Crystal	Space group	System	Theory	Lowest optical phonon frequency at Γ (imaginary shown as negative) [1/cm]
BiSbSe3	-	sheet	PBEsol	45.36
Cd1 Mg2 O4 Zn1	P3m1	-	PET-OMat-S (machine-learned potential)	59.79
TaW2	I4/mmm	-	PET-OMat-S (machine-learned potential)	156.7
cubic tungstia	-	-4.5% strain applied along the [001] axis	SevenNet-l3i5 (machine-learned potential)	-226.8
Cu1 In2 Ni3	P6̄m2	-	PET-OMat-S (machine-learned potential)	-67.42
ordered W₀.₅Mo₀.₅O₃	Amm2	(001) biaxial strain, ε = +2%	PBEsol	-201.6
ordered AlP₀.₂₅As₀.₇₅	Amm2	strained +5.4% in shear between [001] and [010]	PBE	73.90
ordered IrGe₀.₅Si₀.₅	Pmn2₁	-	PET-OMat-S (machine-learned potential)	81.05
GeSc2Se2Te2	I-4m2	-	PET-OMat-S (machine-learned potential)	-88.24
Mg1 Pb1 S1 Se1	R3m	-	PBE	67.03
cubic trilithium bismuthide	-	-2.25% strain applied along the [111] axis	PBE+D3(BJ)	209.5
RuCo2Si6	P-3m1	-	r2SCAN	109.0
Pb1 S1 Se1 Sn1	P4/mmm	-	MACE-MPA-0 (machine-learned potential)	-121.2
AuNi3	Pm-3m	-	EAM (force field)	132.6
black arsenic	-	-	LDA	21.04
Al2AsSb	R3m	-	PBE	60.10